[MACE-MPA-0 (machine-learned potential)] ordered Hf1.5Zr0.5OS (No. 156): atomic volume = 15.0 Å3/atom
[TASK] SnCdHg3S5 (R3m): calculated energy band gap = 0.87 eV